RbK5P2 [P3m1] (+1.5% biaxial strain in the (0001) plane, other dimensions held) was studied in HSE06 hybrid DFT, where its lowest zone-centre optic mode frequency (negative when imaginary) equals 48.41 1/cm.
Within N12, cubic CaTiIrIn [F-43m] (remark: without LO-TO splitting) is found to have a highest phonon wavenumber at q = 0 (without LO–TO splitting) of 267 1/cm.
tetragonal Ta<sub>2</sub>Ni [I4/mmm] was studied in RPA@r²SCAN, where its formation enthalpy equals -0.08 eV per atom.
Ta2VC [P63/mmc] was studied in WC, where its V/N equals 14.0 Å³ per atom.
orthorhombic Co<sub>4</sub>HfNbSi<sub>4</sub> [Cmmm] (+2.4% uniaxial deformation along [100]) was studied in r2SCAN meta-GGA (remark: without LO-TO splitting), where its highest phonon wavenumber at q = 0 (without LO–TO splitting) equals 544 1/cm.
Pb2Ge2PAs3 [C2] (on the lattice of Cd2Ge2PAs3) was studied in r2SCAN meta-GGA, where its density of states N(E) averaged over approximately E<sub>F</sub> ± 0.2 eV equals 0.131 states/eV per atom.
monoclinic AgAu<sub>5</sub>In [Cm] was studied in PET-OMAD-S (machine-learned potential), where its formation enthalpy equals -0.09 eV per atom.
Within HSEsol, cubic Nb<sub>3</sub>Sb [Pm-3n] is found to have a density of states N(E) averaged over approximately E<sub>F</sub> ± 0.4 eV of 0.432 states/eV per atom.